Computed values

Compound & Symmetry & System & Theory & Result \\
\hline
trigonal PtS6TiZr & P3m1 & under 3 GPa pressure & rev-vdW-DF2 & cell volume per atom 18.7 Å3/atom \\
SrPbPI & Pmm2 & on the lattice of SrPbPBr & HSE & onset energy of strong light absorption (abs. coeff. 10/μm) 2.180 eV; reflectance (589 nm) 28.15 %; refractive index at 589 nm 3.213; imaginary part of the refractive index at 589 nm 0.371; refractive index at 193 nm 1.300; imaginary part of the refractive index at 193 nm 1.643 \\